When Lu3NbO7 (lutetium niobium oxide) (Pnma) (lattice parameters set to La3NbO7 values) is calculated with GGA-PBEsol, the average distance from the Lu site to its first coordination shell is 2.459 Å.